With DFT-r2SCAN, we obtain for Ni3GeSi2 (space group Pm) (-1% uniaxial strain along [001]) a calculated band gap of 0.00 eV.
As measured, ZnS (F-43m) has a band gap of 3.68 eV (zincblende, 300 K). With DFT-HSE06, we obtain for zinc-blende ZnS (space group F-43m) a calculated band gap of 3.47 eV.
With DFT-HSE06, we obtain for tetragonal Si2GeSn (space group P-4m2) a calculated band gap of 0.70 eV.
With HSE06@PBE, we obtain for hexagonal yttrium orthoaluminate (space group P63/mmc) (uniaxial ε_[1-100] = -2.4%, ε_⊥ = 0) a calculated band gap of 5.57 eV.